First-principles data

r2SCAN predicts that InMnPd2 [#123] has an In 5p orbital occupancy per atom of 2.4 and a centroid of the occupied In 5p PDOS (EF = 0) of -3.60 eV.

r2SCAN gives Rh6Ti5Ge [#10] a Ge 4p orbital occupancy per atom of 3.0 and a centroid of the occupied Ge 4p PDOS (EF = 0) of -4.52 eV.

r2SCAN predicts that InCo2Zr6 [#71] has a Zr 4d orbital occupancy per atom of 3.1, a centroid of the occupied Zr 4d PDOS (EF = 0) of -1.73 eV, a Co 3d orbital occupancy per atom of 7.8, a centroid of the occupied Co 3d PDOS (EF = 0) of -2.10 eV, an In 5s orbital occupancy per atom of 1.2 and a centroid of the occupied In 5s PDOS (EF = 0) of -6.31 eV.

r²SCAN+U predicts that ZnFeO5As [#19] has a Zn 3d orbital occupancy per atom of 9.9, a DOS-weighted average of E − E_VBM over occupied Zn 3d states of -4.73 eV, a Fe 3d orbital occupancy per atom of 5.6, a DOS-weighted average of E − E_VBM over occupied Fe 3d states of -5.74 eV, an As 4s orbital occupancy per atom of 0.5 and a DOS-weighted average of E − E_VBM over occupied As 4s states of -9.37 eV.

r2SCAN gives FeScSi2 [#55] a Sc 3d orbital occupancy per atom of 2.1, a centroid of the occupied Sc 3d PDOS (EF = 0) of -2.39 eV, a Fe 3d orbital occupancy per atom of 6.9, a centroid of the occupied Fe 3d PDOS (EF = 0) of -2.48 eV, a Si 3p orbital occupancy per atom of 2.9 and a centroid of the occupied Si 3p PDOS (EF = 0) of -3.80 eV.

r2SCAN predicts that ReCsO2Cl4 [#14] has a Cl 3p orbital occupancy per atom of 5.4 and a DOS-weighted average of E − E_VBM over occupied Cl 3p states of -1.40 eV.

r2SCAN gives Pd4Sr3As4 [#71] a Pd 4d orbital occupancy per atom of 9.4, a centroid of the occupied Pd 4d PDOS (EF = 0) of -3.19 eV, an As 4s orbital occupancy per atom of 1.7, a centroid of the occupied As 4s PDOS (EF = 0) of -11.35 eV, an As 4p orbital occupancy per atom of 4.0 and a centroid of the occupied As 4p PDOS (EF = 0) of -3.28 eV.

r2SCAN predicts that Al10Rh2Sr [#63] has a Rh 4d orbital occupancy per atom of 8.5, a centroid of the occupied Rh 4d PDOS (EF = 0) of -3.57 eV, an Al 3p orbital occupancy per atom of 2.2 and a centroid of the occupied Al 3p PDOS (EF = 0) of -4.11 eV.

r2SCAN gives PdY6As2Se3 [#12] an Y 4d orbital occupancy per atom of 2.0, a Pd 4d orbital occupancy per atom of 9.3, a centroid of the occupied Pd 4d PDOS (EF = 0) of -3.59 eV, an As 4s orbital occupancy per atom of 1.5, a centroid of the occupied As 4s PDOS (EF = 0) of -11.31 eV and an As 4p orbital occupancy per atom of 4.0.

r²SCAN+rVV10 gives C20H24CdCl2N4O10 [P-1] a C 2p orbital occupancy per atom of 2.8, a DOS-weighted average of E − E_VBM over occupied C 2p states of -5.50 eV, an O 2p orbital occupancy per atom of 4.7, a DOS-weighted average of E − E_VBM over occupied O 2p states of -3.98 eV, a Cl 3p orbital occupancy per atom of 1.4 and a DOS-weighted average of E − E_VBM over occupied Cl 3p states of -8.60 eV.

r²SCAN+rVV10 gives NH4VO2(SO4)·3H2O [#4] a S 3p orbital occupancy per atom of 1.2, a DOS-weighted average of E − E_VBM over occupied S 3p states of -6.05 eV, an O 2p orbital occupancy per atom of 4.9 and a DOS-weighted average of E − E_VBM over occupied O 2p states of -2.76 eV.

r2SCAN predicts that InYLa2C [#123] has an In 5p orbital occupancy per atom of 2.5, a centroid of the occupied In 5p PDOS (EF = 0) of -0.94 eV, a C 2p orbital occupancy per atom of 3.2 and a centroid of the occupied C 2p PDOS (EF = 0) of -1.73 eV.